| Crystal | Space group | Method | Remark | Density of states within about 0.2 eV of the Fermi level [states/eV per atom] |
|---|---|---|---|---|
| B2 CoGa | #221 | r2SCAN-L | doubtful: the average over energy may be far from the value at the Fermi level itself, and can even change the other way | 0.690 |